{"formula": "exchange reaction HF + [SiF3(OH)2]⁻ ⇌ H2O + [SiF4(OH)]⁻ in aq. solution", "xc": "PBE0-D3(BJ)/SMD//B3LYP-D4 with no outer waters", "remark": "not checked against measurements, and ωB97M-V/SMD's mean absolute error on binding constants is 8.1 log units", "base-10 logarithm of the equilibrium constant at 25 °C": 6.7}
{"formula": "clean W(110)", "case": "reaction [S]* + AlMe2(OiPr) → Me* + [S]AlMe(OiPr)* (AlMe2(OiPr) = isopropoxodimethylaluminium) at a full inhibitor layer of butanethiol (bound by BuSH → C4H9* + S* + ½ H2; 2.7 per nm²), 1.48 nm² surface unit cell", "xc": "rev-vdW-DF2//r2SCAN+rVV10", "remark": "not checked against measurements", "ΔE_rxn (separated reactants → adsorbed products) [eV]": 0.26}
{"formula": "gas-phase dissociation PH2(vinyl)⁺ → PH(vinyl) + H⁺", "xc": "ωB97M-V//ωB97X-D3(BJ)", "remark": "not checked against measurements", "dissociation energy D_0 [eV]": 7.99}
{"formula": "bare m-HfO2(001) with adsorbed HfCl4", "case": "molecular adsorption, coverage 0.95 nm⁻²", "xc": "r2SCAN+rVV10", "remark": "partly dissociated, with a bond stretched by over 18%; the surface is metastable, as it has a lower form; a bond of the surface opens", "deformation energy of the surface [eV]": 2.79, "deformation energy of the adsorbate [eV]": 3.22, "interaction energy of adsorbate and substrate frozen in their adsorbed geometries [eV]": -10.40, "nonlocal correlation contribution to the adsorption energy (dispersion) [eV]": -0.67, "ΔZPE_ads [eV]": 0.04, "top harmonic vibrational wavenumber of the adsorbate [cm⁻¹]": 372}